Computed values

* NaCaGd2Y3O5Br2Cl4 (Cm): r²SCAN spin-spiral energy gain over the lowest collinear state 3.3 meV per magnetic atom, magnitude of the spin-spiral wave vector q 232 ° per nm, spin-spiral period length 2π/q 16 Å, angle away from parallel or antiparallel alignment for the spiral's nearest rotating spins 89 deg